Computed values

* CoHfSi (Pnma), Cd replacing Hf (Cd_Hf), 1/8 substitution: r²SCAN+SOC mean density of states in a window of roughly ±0.4 eV centred on EF 0.636 states/eV per atom
* Sn4GeSi3 (P1), neutral Sn vacancy (next to 2 Si and 2 Sn), 32-atom cell: HLE17 mean density of states in a window of roughly ±0.4 eV centred on EF 0.196 states/eV per atom
* AlNb₇B₆ (C2), middle impurity pair: HSE12 mean density of states in a window of roughly ±0.4 eV centred on EF 0.195 states/eV per atom
* Bi₂PtSr₆ (P6̄2m), K replacing Sr (K_Sr) (11-fold site), 1/18 substitution: DFT (PBEsol) mean density of states in a window of roughly ±0.4 eV centred on EF 0.616 states/eV per atom